The (10-10) surface plane of O2PdRh delafossite (4.4-Å-thick slab) was studied in HISS (remark: doubtful: it includes the strain energy of another functional's geometry), where its γ_surf equals 2.20 J/m2. Within EAM (force field), the (101) surface plane of AlCo4Ti5 (space group P4/mmm) (5.7-Å-thick slab) is found to have a γ_surf of 1.67 J/m2. The (11-20) surface plane of Ca4ClIN2 (space group R-3m) (5.5-Å-thick slab) was studied in HSE06 hybrid DFT, where its γ_surf equals 0.85 J/m2. Within WC, the (100) surface of MgHgTe2 (space group Pmn21) (6.9 Å film) (remark: doubtful: it includes the strain energy of another functional's geometry) is found to have a γ_surf of 0.35 J/m2. The (11-20) surface of Na3LaCl6 (space group R-3) (14.0 Å film) was studied in DFT (PBEsol), where its γ_surf equals 0.28 J/m2. The (110) surface plane of Co5NbSc4 (space group P4/mmm) (8.7-Å-thick slab) was studied in PET-OMat-S (machine-learned potential), where its γ_surf equals 1.55 J/m2. The (110) surface plane of NbSi6TaW (space group Fmm2) (8.0-Å-thick slab) was studied in DFT (PBEsol), where its γ_surf equals 2.64 J/m2. The (100) surface plane of I5K2Mn (space group I4mm) (12.5-Å-thick slab) was studied in SevenNet-l3i5 (machine-learned potential), where its γ_surf equals 0.02 J/m2. Within optB86b-vdW, the (10-10) surface of KBiS2 (space group P-3m1) (10.5 Å film) (remark: doubtful: it includes the strain energy of another functional's geometry) is found to have a γ_surf of 0.47 J/m2. Within r2SCAN meta-GGA, the (100) surface plane of Hf2RuSi2 (space group P4/mbm) (12.5-Å-thick slab) is found to have a γ_surf of 2.44 J/m2. The (10-11) surface of Nb7Rh6 (space group R-3m) (13.3 Å film) was studied in r2SCAN meta-GGA, where its γ_surf equals 2.62 J/m2. Within PET-OMat-S (machine-learned potential), the (100) surface plane of LaPdSiZn2 (space group Imm2) (8.5-Å-thick slab) is found to have a γ_surf of 0.92 J/m2. The (010) surface plane of NaNiO2 (space group Pmmn) (4.5-Å-thick slab) was studied in HSE06 hybrid DFT (remark: doubtful: it includes the strain energy of another functional's geometry), where its γ_surf equals 0.32 J/m2. Within PET-OMat-S (machine-learned potential), the (001) surface plane of Ba2S2Se2Ta (space group I4/mmm) (16.1-Å-thick slab) is found to have a γ_surf of 0.23 J/m2. The (010) surface plane of HfO4Sn (space group P2/c) (11.5-Å-thick slab) was studied in DFT-LDA (remark: doubtful: it includes the strain energy of another functional's geometry), where its γ_surf equals 1.78 J/m2. The (100) surface plane of GePd4 (space group Cmmm) (4.0-Å-thick slab) was studied in HSE06 hybrid DFT (remark: doubtful: it includes the strain energy of another functional's geometry), where its γ_surf equals 1.21 J/m2. Within r2SCAN meta-GGA, the (010) surface plane of double perovskite O6SbSr2Y (11.7-Å-thick slab) is found to have a γ_surf of 1.38 J/m2. The (001) surface of TaRu2 (space group I41/amd) (12.0 Å film) was studied in HSEsol (remark: doubtful: it includes the strain energy of another functional's geometry), where its γ_surf equals 3.06 J/m2. The (10-10) surface plane of CuPd3 (space group P63/mmc) (9.3-Å-thick slab) was studied in EAM (force field), where its γ_surf equals 1.66 J/m2. Within r2SCAN+D3(BJ), the (110) surface of YTaN2O (space group Pmc21) (6.3 Å film) is found to have a γ_surf of 1.67 J/m2. The (110) surface plane of La2O7Ti2 (space group C2/m) (17.3-Å-thick slab) was studied in vdW-DF-cx (remark: doubtful: it includes the strain energy of another functional's geometry), where its γ_surf equals 0.99 J/m2. Within HSE06 hybrid DFT, the (100) surface of RbLi2F3 (space group Immm) (7.7 Å film) is found to have a γ_surf of 0.38 J/m2. The (11-20) surface plane of Ag2LaZn (space group R-3m) (4.6-Å-thick slab) was studied in PET-OMat-S (machine-learned potential), where its γ_surf equals 0.75 J/m2. The (10-10) surface of TiCoGe (space group P63mc) (3.4 Å film) was studied in DFT-LDA (remark: doubtful: it includes the strain energy of another functional's geometry), where its γ_surf equals 2.94 J/m2.